{"formula": "Ac2MgSiN4", "sg": "P3121, no. 152", "xc": "r²SCAN+rVV10", "magnetic moment [Bohr magnetons per atom]": 0.00}
{"formula": "Zr3CuBe5", "sg": "P-62m", "xc": "r²SCAN", "modulus of rigidity [GPa]": 84, "E-modulus [GPa]": 206}